Computed values

According to HSE06 hybrid DFT, C on As's site next to a vacancy of As in zinc-blende GaAs in F-43m (charge +1, spin 1/2, about Cs symmetry) (remark: this charge is never the stable one) has a net unpaired spin on all arsenic atoms combined of 0.23 electrons, a net unpaired spin on all carbon atoms combined of 0.00 electrons and a net unpaired spin on all gallium atoms combined of 0.77 electrons. At the r2SCAN on HSE06 geometries level, As on Ge's site in rutile GeO2 in P42/mnm (charge 0, spin 1/2, about D2h symmetry) (remark: this charge is never the stable one) shows a net unpaired spin on all arsenic atoms combined of 0.27 electrons, a net unpaired spin on all germanium atoms combined of 0.11 electrons and a net unpaired spin on all oxygen atoms combined of 0.62 electrons. At the r2SCAN on HSE06 geometries level, the complex formed by a calcium dopant on a gallium site and an arsenic dopant on a nitrogen site in gallium(III) nitride (GaN) (charge +2, spin 1/2, about C1 symmetry) shows a net unpaired spin on all arsenic atoms combined of 0.40 electrons, a net unpaired spin on all calcium atoms combined of 0.02 electrons, a net unpaired spin on all gallium atoms combined of 0.11 electrons and a net unpaired spin on all nitrogen atoms combined of 0.47 electrons.